Computed values

[SevenNet-0 (machine-learned potential)] Ni2AuInBi in P3m1: elastic constant C44 = 16.77 GPa, VRH Poisson's ratio = 0.413, aggregate compressional wave velocity V_P = 3.243 km/s, aggregate shear-wave velocity V_S = 1.247 km/s, Debye temperature from elastic constants = 158.2 K
[PET-OMat-S (machine-learned potential)] Cd4SSeTe2 in No. 160: elastic constant C44 = 12.42 GPa, VRH Poisson's ratio = 0.339, aggregate compressional wave velocity V_P = 3.351 km/s, aggregate shear-wave velocity V_S = 1.654 km/s, Debye temperature from elastic constants = 174.1 K
[PET-OMAD-S (machine-learned potential)] Hf3Nb2C5 in R-3m: elastic constant C44 = 194.4 GPa, VRH Poisson's ratio = 0.233
[PET-OMAD-S (machine-learned potential)] CdAlGaTe4 in No. 82: elastic constant C44 = 24.85 GPa, frequency of the highest optical mode at Γ in the computed cell = 325.2 cm^-1, alloy formation enthalpy from the I-4 parent compounds CdAl2Te4 and CdGa2Te4 = 3.244 meV per atom, VRH Poisson's ratio = 0.253, aggregate compressional wave velocity V_P = 3.078 km/s, aggregate shear-wave velocity V_S = 1.769 km/s
[DFT-PBE] In4NP2As in R3m: elastic constant C44 = 25.30 GPa
[PET-OMat-S (machine-learned potential)] PdNi3 in P4/mmm: elastic constant C44 = 112.8 GPa, VRH Poisson's ratio = 0.319
[DFT-PBE] Cd3Hg2SeTe4 in No. 119: elastic constant C44 = 18.64 GPa, VRH Poisson's ratio = 0.338, aggregate compressional wave velocity V_P = 2.936 km/s, aggregate shear-wave velocity V_S = 1.453 km/s, Debye temperature from elastic constants = 148.3 K
[DFT-PBE] In3PAsSb in No. 156 (remark: doubtful): elastic constant C44 = 21.30 GPa, VRH Poisson's ratio = 0.319, empirically estimated Vickers hardness = 2.844 GPa, aggregate compressional wave velocity V_P = 3.712 km/s, aggregate shear-wave velocity V_S = 1.913 km/s, Debye temperature from elastic constants = 203.5 K
[DFT-PBE] MgZnGe2O6 in No. 146: elastic constant C44 = 49.30 GPa, frequency of the highest optical mode at Γ in the computed cell = 658.9 cm^-1, VRH Poisson's ratio = 0.301, aggregate compressional wave velocity V_P = 6.973 km/s, aggregate shear-wave velocity V_S = 3.722 km/s, Debye temperature from elastic constants = 570.4 K
[PET-MAD-S 1.6 (machine-learned potential)] InAlNSb in No. 160: elastic constant C44 = 23.76 GPa
[Stillinger-Weber (force field)] Cd2Hg2SeTe3 in No. 156: elastic constant C44 = 16.22 GPa, VRH Poisson's ratio = 0.321, aggregate compressional wave velocity V_P = 3.135 km/s, aggregate shear-wave velocity V_S = 1.609 km/s, Debye temperature from elastic constants = 168.3 K
[PET-OMat-S (machine-learned potential)] CrPtTe4 in No. 164: elastic constant C44 = 16.16 GPa